Simulation summary

1. the gas-phase dissociative ionization e⁻ + Co(acac)(C2H4) → Co(C2H4)⁺ + acac + 2 e⁻, acac: acetylacetonato: B2GP-PLYP-D3(BJ)//ωB97X-D3(BJ) (remark: not checked against measurements; spin-contaminated) minimum energy thermochemically required for the reaction at 0 K 10.32 eV
2. gas-phase ion-pair formation e⁻ + InBr3(NCMe) → InBr3⁻ + MeCN⁺ + e⁻, NCMe: acetonitrile: CCSD(T)//ωB97X-D3(BJ) (remark: not checked against measurements) minimum energy thermochemically required for the reaction at 0 K 10.58 eV
3. the gas-phase dissociative ionization e⁻ + As(NEt2)2(OH) → As(NEt2)2⁺ + OH + 2 e⁻: ωB97M-V//ωB97X-D3(BJ) (remark: not checked against measurements) minimum energy thermochemically required for the reaction at 0 K 9.30 eV
4. gas-phase dissociative ionization e⁻ + CrO2(NMe2)2 → CrO(NMe2)2⁺ + O + 2 e⁻: r2SCAN-D4//ωB97X-D3(BJ) (remark: not checked against measurements; the double hybrid and the other functionals disagree) minimum energy thermochemically required for the reaction at 0 K 12.26 eV
5. the gas-phase dissociative ionization e⁻ + Mo(CO)5(py) → Mo(CO)5 + pyridine⁺ + 2 e⁻, py: pyridine: ωB97M-V//ωB97X-D3(BJ) (remark: not checked against measurements) minimum energy thermochemically required for the reaction at 0 K 10.46 eV
6. gas-phase dissociative ionization e⁻ + LaH(NEtMe)2 → LaH(NEtMe)⁺ (rearranged) + NEtMe + 2 e⁻: ωB97M-V//ωB97X-D3(BJ) (remark: not checked against measurements) minimum energy thermochemically required for the reaction at 0 K 8.48 eV
7. gas-phase ion-pair formation e⁻ + GeF(hmds) → GeF⁻ + hmds⁺ (rearranged) + e⁻, hmds: bis(trimethylsilyl)amido: ωB97M-V//ωB97X-D3(BJ) (remark: not checked against measurements) minimum energy thermochemically required for the reaction at 0 K 8.70 eV
8. gas-phase dissociative electron attachment e⁻ + Fe(iPr-amd)2 → Fe(iPr-amd)⁻ + iPr-amd, iPr-amd: N,N'-diisopropylacetamidinato: B2GP-PLYP-D3(BJ)//ωB97X-D3(BJ) (remark: not checked against measurements) minimum energy thermochemically required for the reaction at 0 K 4.18 eV